DFT results

## Al2GeO8Sc2 [C2/m]
r2SCAN+D3(BJ) results
remark: doubtful: it includes the strain energy of another functional's geometry
energy relative to the composition-weighted average of Al4GeO8 and Sc4GeO8 in their C2/m forms: 67.68 meV/atom